With r2SCAN+rVV10, we obtain for Fe_3 on low-temperature (α) cristobalite SiO2(101), 4.9 F·nm⁻² (remark: this method missed its lab check; reactions weren't searched for, so a lower one may exist) an energy of a form that breaks surface bonds, relative to the lowest intact form of -0.86 eV.